Simulation summary

Formula	Symmetry	Case	Theory	Remark	Result
Al1 P1 S2 Se2	P1, #1	-	GGA-PBEsol	-	electron effective mass 0.64 m_e
Al1 Ca1 Ge2 In1	P3m1, #156	on the lattice of SrInAlGe2	HSE06	without LO-TO splitting	highest zone-center phonon 264 cm-1
As4 Ti3	Pnma, #62	-	r2SCAN+SOC	-	density of states within about 0.4 eV of the Fermi level 0.515 states/eV per atom
Co1 Fe2	I4/mmm, #139	at 8 GPa	MEAM (force field)	-	lowest optical phonon at the zone centre (negative if imaginary) 272.5 cm⁻¹
GaAlInBP4	Pm	-	HSE06	-	formation energy -0.27 eV/atom
C1 Ge2 Pt3 Zr3	I4̄m2, #119	-	r²SCAN	without LO-TO splitting	highest zone-center phonon 257 cm-1
Be1 Br5 Cs1 Mg1	P1, #1	-	GGA-PBEsol	-	theoretical smallest direct gap 4.266 eV
Ag1 B1 Se2	I4̄2d, #122	-	GGA-PBEsol	-	highest zone-centre vibration of the computed cell 579.8 cm⁻¹
Cl2 Cs2 I2 Mg1	I4/mmm, #139	-0.75% uniaxial strain along [100]	HISS	-	theoretical smallest direct gap 5.050 eV; energy relative to the unstrained cell 0.128 meV/atom; uniaxial stress, positive in tension -0.148 GPa
ZrTiPd2Cu2In2	P-4m2	-	GGA-PBEsol	-	elastic constant C33 166.7 GPa; elastic constant C44 74.16 GPa; Poisson's ratio (Hill average) 0.375; longitudinal speed of sound in a polycrystal 4.689 km/s; transverse speed of sound in a polycrystal 2.097 km/s; elastic Debye temperature 278.9 K
Au1 Ca1 O2	C2/m, #12	-	r²SCAN	-	static dielectric constant 16.1
Al3As2Sb	Imm2	-	HSE06	-	theoretical band gap 1.71 eV